TaV2MoO6 (P1), F substituting for O (site 2 of 2), 1 in 18 by r²SCAN+D3(BJ)-ATM (remark: doubtful: it includes the strain energy of another functional's geometry) => substitution energy 1.45 eV
Pt$_3$Ti$_2$S$_5$Se$_5$ (P1, No. 1), Sc incorporated on the Ti sublattice (next to 3 S and 3 Se), site fraction 1/4 by r²SCAN+D3(BJ) => substitution energy -0.65 eV
RuLaSbO$_6$ (P312, No. 149), Cr incorporated on the Ru sublattice, site fraction 1/6 by DFT-PBEsol => substitution energy -2.74 eV
OsHCl$_6$ (C2/m, No. 12), Ir incorporated on the Os sublattice, site fraction 1/4 by rVV10 => substitution energy 0.39 eV
AlPd$_5$Mg$_2$ (Pbam, No. 55), Cd incorporated on the Mg sublattice, site fraction 1/8 by DFT-r2SCAN => substitution energy 0.89 eV
Sn$_3$Ti$_5$ (P6$_3$/mcm, No. 193), Y incorporated on the Ti sublattice (15-fold site), site fraction 1/20 by SevenNet-0 (machine-learned potential) => substitution energy -0.45 eV
ScInGe2O7 (C2), Zr substituting for Sc, 1 in 4 by DFT-HSE06 (remark: doubtful: it includes the strain energy of another functional's geometry) => substitution energy 1.85 eV
U2Ir2In (P4/mbm), Cd substituting for In, 1 in 6 by PET-OMat-S (machine-learned potential) => substitution energy 0.50 eV